Simulation summary

When Ca3Zn2O5 (R-3m) is calculated with rigid-ion Morse (force field), the compression modulus is 135 GPa.

When AlCuCo (P3m1, No. 156) is calculated with EAM (force field) (remark: doubtful: it relaxed to a cell whose proportions differ from the given one's by over 8%), the compression modulus is 83 GPa.

When TiSF₂ (P4/mmm, No. 123) is calculated with PBEsol, the compression modulus is 102 GPa.

We ran MACE-MPA-0 (machine-learned potential) on Ru₃WO₈ (R3̄, No. 148) and found that its compression modulus is 265 GPa.

When ZrN (Fm-3m) is measured, the bulk modulus is 249 GPa (cubic rocksalt). We ran LDA on B1 ZrN and found that its compression modulus is 288 GPa.

We ran PET-OMat-S (machine-learned potential) on Ga₂In₂NAs₃ (Pm, No. 6) and found that its compression modulus is 61 GPa.

We ran PBE on Ti₂SrCaO₆ (Pmm2, No. 25) and found that its compression modulus is 100 GPa.

When CoPdOS (R3m, No. 160) is calculated with SevenNet-l3i5 (machine-learned potential), the compression modulus is 142 GPa.

We ran LDA on ordered GeS₀.₅Se₀.₅ (P4/mmm, No. 123) and found that its compression modulus is 73 GPa.

Measurements on YSb (Fm-3m) find a bulk modulus of 66 GPa (NaCl type). When rocksalt YSb (Fm3̄m, No. 225) is calculated with revTPSS, the compression modulus is 62 GPa.

When Ta3V3C2N (P3) is calculated with SevenNet-l3i5 (machine-learned potential), the compression modulus is 256 GPa.

We ran optB88-vdW on WSnS₂Se₂ (P3m1, No. 156) and found that its compression modulus is 40 GPa.